{"compound": "rutile WO2", "space_group": "P42/mnm", "system": "(101) surface plane, 9.4 Å thick layer", "method": "r²SCAN+SOC", "γ_surf [J/m^2]": 1.1}
{"compound": "V2TaNb2C5", "space_group": "C2/m", "system": "(110) surface plane, 11.6 Å thick layer", "method": "DFT-PBEsol", "γ_surf [J/m^2]": 3.3}
{"compound": "Zr5RuCo4", "space_group": "P4/mmm", "system": "(110) surface plane, 9.0 Å thick layer", "method": "DFT-r2SCAN", "γ_surf [J/m^2]": 2.0}
{"compound": "PdCuSn", "space_group": "I4/mmm", "system": "(001) surface plane, 6.8 Å thick layer", "method": "DFT-PBEsol", "γ_surf [J/m^2]": 0.8}
{"compound": "Au2Cu", "space_group": "I4/mmm", "system": "(001) surface plane, 22.9 Å thick layer", "method": "EAM (force field)", "γ_surf [J/m^2]": 1.2}
{"compound": "CaTa2O6", "space_group": "C2/m", "system": "(010) surface plane, 5.7 Å thick layer", "method": "r²SCAN+D3(BJ)-ATM", "γ_surf [J/m^2]": 1.3}
{"compound": "HgZn3Se4", "space_group": "P3m1", "system": "(11-20) surface plane, 6.1 Å thick layer", "method": "r²SCAN+SOC", "remark": "doubtful: it includes the strain energy of another functional's geometry", "γ_surf [J/m^2]": 0.3}
{"compound": "La2Mo2C3", "space_group": "C2/m", "system": "(010) surface, 6.9 Å film", "method": "DFT-r2SCAN", "γ_surf [J/m^2]": 1.6}